compound & symmetry & method & calculated band gap [eV] \\
\hline
rhombohedral CoCu$_3$Al$_3$ & R3m & DFT (PBEsol) & 0.00 \\
tetragonal Ba$_2$SnBi$_5$ & I4mm & BLYP & 0.00 \\
TaNbZr2Ti4As4 & Amm2 & HSEsol & 0.00 \\
orthorhombic Ta$_3$Cr$_5$ & Cmmm & OFR2 & 0.00 \\